DFT results

BEEF-vdW, on RPBE's structures run on RbTa8C4Se8 (space group P3m1), (0001) slab finished: O adsorption energy (BEEF-vdW) = 2.03 eV
BEEF-vdW, on RPBE's structures run on CoNi7 (space group Fm-3m), (111) slab finished: O adsorption energy (BEEF-vdW) = -0.01 eV